Calculated properties

compound & space group & functional & mean first-shell distance at the Ta site [Å] \\
\hline
WTiTa2O8 & Cm & r2SCAN & 2.039 \\
monoclinic C$_{5}$H$_{8}$Cl$_{8}$Ta$_{2}$O$_{5}$ & P2$_{1}$/c, monoclinic & r2SCAN+D3(BJ) & 2.223 \\